DFT results

NTe2TiZr, two-dimensional structure, isotropic in-plane strain of +1.5%
functional: PBE
remark: doubtful
work function φ: 4.48 eV